Crystal  System  Theory  Remark  Result
formation of the neutral aqueous complex [TiF3(H2O)3] from [TiF2(H2O)4]⁺ and F⁻ with release of H2O  -  ωB97M-V/C-PCM//B3LYP-D4 with no outer waters  the same calculation in ωB97M-V/SMD missed its lab check  log10 of the complex formation constant at 25 °C 19.5
formation of [Cu(NH3)6]²⁺ from [Cu(NH3)5]²⁺ and NH3 in water  -  r2SCAN-D4/SMD//B3LYP-D4 with no outer waters  the same calculation in ωB97M-V/SMD missed its lab check; the method's mean absolute error on like measurements is 8.8 log units  log10 of the complex formation constant at 25 °C -2.4
the aqueous equilibrium [Fe(H2O)6]²⁺ + C3H3N2⁻ ⇌ [Fe(C3H4N2)(OH)(H2O)4]⁺ + H2O  ligand, in any protonation state: imidazole  ωB97M-V/SMD//B3LYP-D4 with 12 explicit outer waters  this method missed its lab check; the method's mean absolute error on like measurements is 1.8 log units  log10 of the complex formation constant at 25 °C 10.7; standard-state reaction Gibbs free energy (25 °C) -61.2 kJ/mol
aqueous equilibrium [Ru(H2O)6]³⁺ + C6H5O7³⁻ ⇌ [Ru(C6H5O7)(H2O)3] + 3 H2O  ligand, in any protonation state: citrate  ωB97M-V/SMD//B3LYP-D4 with no outer waters  this method missed its lab check; the method's mean absolute error on like measurements is 8.1 log units  log10 of the complex formation constant at 25 °C 42.3; standard-state reaction Gibbs free energy (25 °C) -241.2 kJ/mol
aqueous equilibrium [Ag(CN)2]⁻ + CN⁻ ⇌ [Ag(CN)3]²⁻  ligand, in any protonation state: cyanide  PBE0-D3(BJ)/SMD//B3LYP-D4 with no outer waters  the same calculation in ωB97M-V/SMD missed its lab check; the method's mean absolute error on like measurements is 8.8 log units  log10 of the complex formation constant at 25 °C 1.3
aqueous equilibrium [Ce(H2O)8]³⁺ + HPO4²⁻ ⇌ [Ce(HPO4)(H2O)8]⁺  ligand, in any protonation state: phosphate  ωB97M-V/SMD//B3LYP-D4 with no outer waters  this method missed its lab check; the method's mean absolute error on like measurements is 8.1 log units  log10 of the complex formation constant at 25 °C 13.9; standard-state reaction Gibbs free energy (25 °C) -79.4 kJ/mol
reaction [Al(H2O)6]³⁺ + C2H3O3⁻ ⇌ [Al(C2H3O3)(H2O)4]²⁺ + 2 H2O in aqueous solution  ligand, in any protonation state: glycolate  ωB97M-V/C-PCM//B3LYP-D4 with no outer waters  the same calculation in ωB97M-V/SMD missed its lab check  log10 of the complex formation constant at 25 °C 17.2
complexation equilibrium [Co(H2O)6]²⁺ + C2H3O3⁻ ⇌ [Co(C2H3O3)(H2O)4]⁺ + 2 H2O in water  ligand, in any protonation state: glycolate  PBE0-D3(BJ)/SMD//B3LYP-D4 with no outer waters  the same calculation in ωB97M-V/SMD missed its lab check; the method's mean absolute error on like measurements is 8.8 log units  log10 of the complex formation constant at 25 °C 5.9
the aqueous equilibrium [CdF2(H2O)4] + F⁻ ⇌ [CdF3(H2O)2]⁻ + 2 H2O  -  LC-ωPBE-D3(BJ)/SMD//B3LYP-D4 with no outer waters  the same calculation in ωB97M-V/SMD missed its lab check; the method's mean absolute error on like measurements is 8.8 log units  log10 of the complex formation constant at 25 °C 10.1
complexation equilibrium [Hg(H2O)6]²⁺ + C2H4NO2⁻ ⇌ [Hg(C2H5NO2)(OH)(H2O)]⁺ + 4 H2O in water  ligand, in any protonation state: glycinate  PBE0-D3(BJ)/SMD//B3LYP-D4 with 12 explicit outer waters  the same calculation in ωB97M-V/SMD missed its lab check; the method's mean absolute error on like measurements is 2.2 log units  log10 of the complex formation constant at 25 °C 11.7
aqueous equilibrium [Ag(CN)(H2O)2] + CN⁻ ⇌ [Ag(CN)2]⁻ + 2 H2O  ligand, in any protonation state: cyanide  r2SCAN-D4/SMD//B3LYP-D4 with no outer waters  the same calculation in ωB97M-V/SMD missed its lab check; the method's mean absolute error on like measurements is 8.8 log units  log10 of the complex formation constant at 25 °C 17.7
reaction [Ni(H2O)6]²⁺ + CH2N5⁻ ⇌ [Ni(CH2N5)(H2O)5]⁺ + H2O in aqueous solution  ligand, in any protonation state: 5-aminotetrazolate  ωB97M-V/SMD//B3LYP-D4 with 12 explicit outer waters  this method missed its lab check; the method's mean absolute error on like measurements is 1.8 log units  log10 of the complex formation constant at 25 °C 4.9; standard-state reaction Gibbs free energy (25 °C) -27.9 kJ/mol
reaction [Ga(H2O)6]³⁺ + C2H4NO2⁻ ⇌ [Ga(C2H4NO2)(H2O)4]²⁺ + 2 H2O in aqueous solution  ligand, in any protonation state: glycinate  ωB97M-V/SMD//B3LYP-D4 with no outer waters  this method missed its lab check; the method's mean absolute error on like measurements is 8.1 log units  log10 of the complex formation constant at 25 °C 21.9; standard-state reaction Gibbs free energy (25 °C) -124.9 kJ/mol
aqueous equilibrium [AgCl2]⁻ + Cl⁻ ⇌ [AgCl3]²⁻  -  DLPNO-CCSD(T)/CBS//B3LYP-D4 plus ωB97M-V/SMD solvation with no outer waters  the same calculation in ωB97M-V/SMD missed its lab check; the method's mean absolute error on like measurements is 9.5 log units  log10 of the complex formation constant at 25 °C -1.0
[Zn(H2O)6]²⁺ + C4H4O6²⁻ = [Zn(C4H4O6)(H2O)5] + H2O (aqueous)  ligand, in any protonation state: L-tartrate  PBE0-D3(BJ)/SMD//B3LYP-D4 with 12 explicit outer waters  the same calculation in ωB97M-V/SMD missed its lab check; the method's mean absolute error on like measurements is 2.2 log units  log10 of the complex formation constant at 25 °C 6.5
complexation reaction [NbCl5(H2O)] + Cl⁻ ⇌ [NbCl6]⁻ + H2O in aqueous solution  -  r2SCAN-D4/SMD//B3LYP-D4 with no outer waters  the same calculation in ωB97M-V/SMD missed its lab check; the method's mean absolute error on like measurements is 8.8 log units  log10 of the complex formation constant at 25 °C 11.2
the aqueous equilibrium [Bi(H2O)8]³⁺ + NH2OH ⇌ [Bi(NH2OH)(H2O)7]³⁺ + H2O  ligand, in any protonation state: hydroxylamine  r2SCAN-D4/SMD//B3LYP-D4 with no outer waters  the same calculation in ωB97M-V/SMD missed its lab check; the method's mean absolute error on like measurements is 8.8 log units  log10 of the complex formation constant at 25 °C 4.1
displacement of 2 H2O from aqueous [Ga(H2O)6]³⁺ by one C2H8N2 to form [Ga(C2H8N2)(H2O)4]³⁺  ligand, in any protonation state: ethylenediamine  LC-ωPBE-D3(BJ)/SMD//B3LYP-D4 with no outer waters  the same calculation in ωB97M-V/SMD missed its lab check; the method's mean absolute error on like measurements is 8.8 log units  log10 of the complex formation constant at 25 °C 20.5
[Ru(NH3)4(H2O)2]²⁺(aq) + NH3(aq) ⇌ [Ru(NH3)5(H2O)]²⁺(aq) + H2O  -  r2SCAN-D4/SMD//B3LYP-D4 with 12 explicit outer waters  the same calculation in ωB97M-V/SMD missed its lab check; the method's mean absolute error on like measurements is 1.9 log units  log10 of the complex formation constant at 25 °C 5.3
aqueous binding of C2O4²⁻ to [Pb(H2O)6]²⁺ yielding [Pb(C2O4)(H2O)2] + 4 H2O  ligand, in any protonation state: oxalate  LC-ωPBE-D3(BJ)/SMD//B3LYP-D4 with no outer waters  the same calculation in ωB97M-V/SMD missed its lab check; the method's mean absolute error on like measurements is 8.8 log units  log10 of the complex formation constant at 25 °C 17.1
reaction [Ce(H2O)8]³⁺ + H3SiO4⁻ ⇌ [Ce(H3SiO4)(H2O)7]²⁺ + H2O in aqueous solution  ligand, in any protonation state: silicate  r2SCAN-D4/SMD//B3LYP-D4 with 12 explicit outer waters  the same calculation in ωB97M-V/SMD missed its lab check; the method's mean absolute error on like measurements is 1.9 log units; Ce's f orbital was held fixed, which can move it by several kJ/mol  log10 of the complex formation constant at 25 °C 4.5
the aqueous equilibrium [Cu(NO3)(H2O)5]⁺ + NO3⁻ ⇌ [Cu(NO3)2(H2O)4] + H2O  ligand, in any protonation state: nitrate  r2SCAN-D4/SMD//B3LYP-D4 with 12 explicit outer waters  the same calculation in ωB97M-V/SMD missed its lab check; the method's mean absolute error on like measurements is 1.9 log units  log10 of the complex formation constant at 25 °C 1.3
reaction [Sr(H2O)9]²⁺ + NO3⁻ ⇌ [Sr(NO3)(H2O)8]⁺ + H2O in aqueous solution  ligand, in any protonation state: nitrate  PBE0-D3(BJ)/SMD//B3LYP-D4 with no outer waters  the same calculation in ωB97M-V/SMD missed its lab check; the method's mean absolute error on like measurements is 8.8 log units  log10 of the complex formation constant at 25 °C -0.1
complexation reaction [PdCl2(H2O)2] + Cl⁻ ⇌ [PdCl3(H2O)]⁻ + H2O in aqueous solution  -  PBE0-D3(BJ)/SMD//B3LYP-D4 with no outer waters  the same calculation in ωB97M-V/SMD missed its lab check; the method's mean absolute error on like measurements is 8.8 log units  log10 of the complex formation constant at 25 °C 10.5
displacement of 2 H2O from aqueous [In(H2O)6]³⁺ by one C10H8N2 to form [In(C10H8N2)(H2O)4]³⁺  ligand, in any protonation state: 2,2′-bipyridine  PBE0-D3(BJ)/SMD//B3LYP-D4 with 12 explicit outer waters  the same calculation in ωB97M-V/SMD missed its lab check; the method's mean absolute error on like measurements is 2.2 log units  log10 of the complex formation constant at 25 °C 9.5
reaction [Fe(H2O)6]²⁺ + C2H3O2⁻ ⇌ [Fe(C2H3O2)(H2O)5]⁺ + H2O in aqueous solution  ligand, in any protonation state: acetate  PBE0-D3(BJ)/SMD//B3LYP-D4 with 12 explicit outer waters  the same calculation in ωB97M-V/SMD missed its lab check; the method's mean absolute error on like measurements is 2.2 log units  log10 of the complex formation constant at 25 °C 3.3
aqueous equilibrium [Au(S2O3)(H2O)]⁻ + S2O3²⁻ ⇌ [Au(S2O3)2]³⁻ + H2O  ligand, in any protonation state: thiosulfate  PBE0-D3(BJ)/SMD//B3LYP-D4 with no outer waters  the same calculation in ωB97M-V/SMD missed its lab check; the method's mean absolute error on like measurements is 8.8 log units  log10 of the complex formation constant at 25 °C 19.0
complexation equilibrium [Pb(H2O)6]²⁺ + C2H3O2⁻ ⇌ [Pb(C2H3O2)(H2O)3]⁺ + 3 H2O in water  ligand, in any protonation state: acetate  PBE0-D3(BJ)/SMD//B3LYP-D4 with 12 explicit outer waters  the same calculation in ωB97M-V/SMD missed its lab check; the method's mean absolute error on like measurements is 2.2 log units  log10 of the complex formation constant at 25 °C 3.2
reaction [Al(H2O)6]³⁺ + C3H6NO3⁻ ⇌ [Al(C3H6NO3)(H2O)4]²⁺ + 2 H2O in aqueous solution  ligand, in any protonation state: L-serinate  ωB97M-V/SMD//B3LYP-D4 with 12 explicit outer waters plus a DLPNO-CCSD(T) correction found without them  the same calculation in ωB97M-V/SMD missed its lab check; the method's mean absolute error on like measurements is 2.3 log units  log10 of the complex formation constant at 25 °C 7.4
reaction [In(H2O)6]³⁺ + Cl⁻ ⇌ [InCl(H2O)5]²⁺ + H2O in aqueous solution  -  ωB97M-V/C-PCM//B3LYP-D4 with no outer waters  the same calculation in ωB97M-V/SMD missed its lab check  log10 of the complex formation constant at 25 °C 16.6
aqueous binding of C2O4²⁻ to [Ca(H2O)9]²⁺ yielding [Ca(C2O4)(H2O)6] + 3 H2O  ligand, in any protonation state: oxalate  PBE0-D3(BJ)/SMD//B3LYP-D4 with no outer waters  the same calculation in ωB97M-V/SMD missed its lab check; the method's mean absolute error on like measurements is 8.8 log units  log10 of the complex formation constant at 25 °C 12.4
the aqueous equilibrium [Cr(H2O)6]³⁺ + C6H4O2²⁻ ⇌ [Cr(C6H4O2)(H2O)4]⁺ + 2 H2O  ligand, in any protonation state: catecholate  ωB97M-V/SMD//B3LYP-D4 with no outer waters  this method missed its lab check; the method's mean absolute error on like measurements is 8.1 log units  log10 of the complex formation constant at 25 °C 46.1; standard-state reaction Gibbs free energy (25 °C) -263.2 kJ/mol